Simulation summary

formula  system  method  remark  WF [eV]
NbHfS₄  ultrathin sheet, +2% biaxial strain in its plane  LDA  -  5.60
MoZrTe₄  ultrathin sheet  PBEsol  -  4.79
SnIn2Se2Te2  sheet  HSE06  doubtful: this k-mesh is coarse for a metal  5.33
TiSSe  sheet  HSE06  doubtful: this k-mesh is coarse for a metal  5.24
NbSe2  sheet  r2SCAN  -  5.72
VNbSe4  sheet  PBEsol  doubtful  5.52
Sb  ultrathin sheet, +1% biaxial strain in its plane  LDA  doubtful  4.01
VTiSe₂Te₂  ultrathin sheet, +1% biaxial strain in its plane  LDA  doubtful  4.86
NbTe₂  ultrathin sheet  r2SCAN  -  5.13
SnZrSe₂Te₂  ultrathin sheet  r2SCAN  -  5.57
SnHfSe₂Te₂  ultrathin sheet  HSEsol  doubtful: this k-mesh is coarse for a metal  5.48
TaSnTiS₆  ultrathin sheet, +2.4% biaxial strain in its plane  r2SCAN  doubtful  5.92